DFT results

* Sr4PtO6 (#167): r2SCAN+rVV10 bulk modulus B 109 GPa
* TlBSe3 (Cc): r²SCAN shear modulus μ 10 GPa, elastic modulus 26 GPa
* Mg8Hg3PtS12 (#1), spin polarization neglected: r²SCAN calculated Eg (direct) 1.10 eV
* SmBiTe3 (#160): HSE06+D3 (remark: 4f levels left out) calculated Eg (direct) 1.27 eV
* Ag3PbS4 (#121): r2SCAN+rVV10 formation energy -0.1 eV/atom
* Ag2CdSiS4 (Pc): r2SCAN+rVV10 volume per atom 22 Å^3/atom
* NaTa2C3 (#164): r²SCAN calculated density 9.29 g/cm3, decomposition energy (negative if stable) 440 meV atom⁻¹, cohesive energy 6.66 eV/atom, density of states at the Fermi energy 0.45 per eV per atom
* (0 0 1) Ba2InOsO6 surface (#225), on: cation: r²SCAN ΔE_ads(CO) at a metal/metalloid cation site -0.38 eV
* (32-51) Ta6W surface (#148): GGA-PBEsol vacuum work function 4.3 eV
* NaGe2N3 (#36): r²SCAN calculated density 4.76 g/cm3, decomposition energy (negative if stable) -124 meV atom⁻¹, cohesive energy 4.19 eV/atom
* Ruddlesden–Popper Ba3Zr2O7, atoms: as cut: G0W0@r2SCAN calculated G₀W₀ gap 5.22 eV
* Pr2SiN3 (#64): r²SCAN volume per atom 15 Å^3/atom